Calculated properties

At the HSE06 (relaxed in HSE06) level, H interstitial in amorphous In-Ga-Zn-O (In:Ga:Zn = 4:2:3) (22 sampled sites that can trap electrons, Fermi level at the conduction band minimum) (remark: a learned potential made the glass) shows a fraction of sites for which q = +1 is the stable charge state of 100 %.
According to HSE06 on r2SCAN+rVV10 geometries, the antipolar Pbca phase of HfO2 with Gd substituted on 12.5% of the cation sites and 3.12% of the O sites vacant for charge compensation (stress-free, one quasi-random Hf28Gd4O62 cell) (remark: not checked against measurements) has a relative energy (polar Pca2_1 phase = 0) of -0.4 meV per formula unit.